- Be3Ge2O7 (space group P21), (103) surface: r²SCAN E_surf 0.7 J/m²
- CuScInS4 (space group Imma): r²SCAN+rVV10 ρ 4.13 g/cm^3, energy above the convex hull of competing phases 93 meV atom⁻¹, cohesive energy (E_coh) 4.40 eV per atom, DOS at E_F 0.72 per eV per atom
- YTh3C2As2 (space group R3m): the Boltzmann equation for a metal (on r²SCAN's electron-phonon coupling, with PBEsol's spin-orbit correction) electronic mean free path ℓ at room temperature 3.6 nm, resistivity due to electron-phonon scattering at room temperature 112.92 μΩ·cm, r2SCAN square-wire resistivity ρ (w = 8 nm, T = 300 K, any SOC correction included) 105.4 μΩ·cm, electron Drude lifetime τ_D at room temperature from r2SCAN, with spin–orbit correction if any 6.9 fs, resistivity anisotropy ρ_max/ρ_min (r2SCAN, with any spin-orbit correction) 6.99, ρ_ph(300 K) along the best-conducting direction (r2SCAN, SOC-corrected where applicable) 80.67 μΩ·cm
- In3O (space group I4/mmm): r²SCAN ρ 6.63 g/cm^3, cohesive energy (E_coh) 3.26 eV per atom, DOS at E_F 0.26 per eV per atom
- Sr4Ca2V5MoO18 (space group P4/mmm): r²SCAN width of the transparency window above the lowest plasmon 1.18 eV, width of the spectral range with hyperbolic behavior 0.18 eV, chroma in the L*a*b* color space 28, CIELAB lightness 35, red–green coordinate a* 21, CIELAB yellow-blue coordinate b* -17
- Hf5Si3 (space group P6_3/mcm): r²SCAN calculated electronic band gap 0.0 eV
- K14Cu12O13 (space group Pm-3m): r²SCAN+U shear elastic modulus 11 GPa, Young's modulus 29 GPa
- ordered SnSe0.5S0.5(11-20) surface (space group R3m): r²SCAN (remark: perhaps lowered by a distortion) E_surf 0.2 J/m²
- MnCo3Al2 (space group P4/mmm): r²SCAN ρ 6.87 g/cm^3, energy above the convex hull of competing phases 28 meV atom⁻¹, cohesive energy (E_coh) 4.49 eV per atom, DOS at E_F 0.34 per eV per atom
- TiRuBeSn (space group F-43m): r²SCAN ρ 7.83 g/cm^3, energy above the convex hull of competing phases 288 meV atom⁻¹, cohesive energy (E_coh) 4.75 eV per atom
- Cu3Zn2Ga (space group P4/mmm): r²SCAN V/N 13 Å3/atom
- Ca3CdO4 (space group I4/mmm): r²SCAN energy above the convex hull of competing phases 0 meV atom⁻¹
- Cs6K4Pd3Pt2C10 (space group C2/m): r²SCAN lattice thermal conductivity along the a axis at room temperature from the Boltzmann transport equation with r2SCAN 2.14 W/(m K), phonon thermal conductivity along b at room temperature from r²SCAN Boltzmann transport calculations 0.74 W/(m K), κ_L along c at room temperature (r2SCAN-BTE) 6.68 W/(m K), κ-weighted median phonon MFP (r2SCAN, BTE, 300 K) 16.4 nm, average lattice thermal conductivity κ_L at room temperature without isotope scattering (Boltzmann transport equation, r2SCAN) 2.71 W/(m K), four-phonon scattering fraction for heat-carrying modes at room temperature from the Boltzmann transport equation with r2SCAN 20.3 %
- LaAc3Al4O12 (space group Im-3m): HSE calculated electronic band gap 5.4 eV
- LHO (La2Hf2O7) (space group Fd-3m), temperature: 300: Boltzmann equation in PET-OMat, on a structure that the potential relaxed and DFT didn't average lattice thermal conductivity at room temperature from the Boltzmann transport equation with a machine-learned potential 2.06 W/(m K), highest principal lattice thermal conductivity at room temperature from the Peierls–Boltzmann equation with a machine-learned force field 2.06 W/(m K), phonon thermal conductivity κ_ph in the direction where it is lowest, from the Boltzmann equation with an ML potential at room temperature 2.06 W/(m K), κ_L anisotropy (max/min) at room temperature from the phonon BTE with an ML potential 1.00, average lattice thermal conductivity without isotope scattering at room temperature from the Boltzmann transport equation with a machine-learned interatomic potential 2.07 W/(m K), mean relative phonon linewidth at room temperature (BTE, machine-learning potential) 6.10 %
- BaPbZrPoO6 (space group C2/c), element: Zr: harmonic phonons in HSE06 (as a correction to r²SCAN's) wavenumber of the lowest-lying q = 0 optical phonon at the HSE06 level (negative for an unstable mode) -78 1/cm, maximum HSE06 phonon frequency at Γ (no NAC) 728 1/cm, minimum phonon frequency over cell-doubling q-points from HSE06 (negative values denote imaginary frequencies) -66 1/cm, minimum phonon frequency ω_min from the HSE06 hybrid functional (negative if imaginary, otherwise 0) -78 1/cm, HSE06 maximum phonon frequency ω_max 728 1/cm
- TiWMo2O8 (space group Cmc21): HSE E_form -2.2 eV per atom
- Cu2MnSnO4 (space group P2/m): r²SCAN ρ 5.84 g/cm^3, energy above the convex hull of competing phases 123 meV atom⁻¹, cohesive energy (E_coh) 4.52 eV per atom
- Ga2PTe (space group P-3m1): HSE calculated E_g^dir 1.88 eV
- ordered CdSe0.5S0.5(001) surface (space group P-4m2): r²SCAN E_surf 0.5 J/m²
- MgNi3O4 (space group P4/mmm): r²SCAN+U bulk modulus 200 GPa
- La4Ni2O9 (space group P42/nnm), element: O: a learned potential, harmonic, on a structure that the potential relaxed and DFT didn't lowest zone-center optical phonon frequency (MLIP, imaginary shown as negative) -223 1/cm, MLIP highest zone-center phonon frequency without the non-analytical correction 600 1/cm, minimum phonon frequency over cell-doubling q-points with a machine-learned interatomic potential (negative values denote imaginary frequencies) -286 1/cm, frequency of the most unstable phonon mode with a machine-learned interatomic potential (negative, or 0 if all modes are stable) -286 1/cm, phonon ω_max (MLIP) 600 1/cm
- UB2 (space group P6/mmm): r²SCAN bulk modulus 205 GPa [measured: bulk modulus = 216 GPa]
- lithium niobite (LiNbO2) (space group R3m): G0W0 with spin-orbit coupling calculated electronic band gap 2.4 eV
- orthorhombic perovskite barium zirconium trisulfide: AMSET without the carriers' screening of phonons (r²SCAN's bands fitted to HSE06's, with spin-orbit coupling) Fröhlich scattering fraction for electrons in the impurity-free crystal at 600 K 99 %, AMSET n-type PF_best/PF_worst at 600 K and the optimal doping for the best axis 1.1, n-type PF_max at 600 K (AMSET, best axis) 17.7 μW/(cm K²), electrical conductivity at an electron concentration of 10¹⁹ cm⁻³ and 600 K (AMSET) 23 S/cm, electron mobility at n = 10¹⁹ cm⁻³ and 600 K (AMSET) 14 cm² V⁻¹ s⁻¹
- PdPt3Se4 (space group P4_2/m), temperature: 300: r²SCAN κ_L along c at room temperature (r2SCAN-BTE) 11.90 W/(m K)
- indium(II) sulfide (InS) (space group Pnnm), temperature: 600, bands: hse06, carriers: holes, doping: 19: perturbation theory (r²SCAN) high-frequency dielectric constant used as input to AMSET 7.8
- NiGeO3 (space group R-3): r²SCAN+U+rVV10 total magnetic moment per atom 0.0 μB/atom
- VB4 (space group Pnnm): r²SCAN shear elastic modulus 244 GPa, Young's modulus 542 GPa
- In2MoS2 (space group P-6m2): r²SCAN, for the best-conducting or the mean polarisation (remark: above a zero of ε1 at 4.28 eV that is too damped to count) E_pl of the lowest plasmon mode (best-conducting or average polarization) 9.30 eV
- Cs6Sn2O7 (space group P2_1/c): r²SCAN total magnetic moment per atom 0.0 μB/atom
- Ca2(O2)F2 (space group C2/m): BSE on r²SCAN linear dichroism at the O 1s absorption edge 15.85 Mb, E_CBM − E_peak for the first O K-edge XANES peak (BSE) 4.9 eV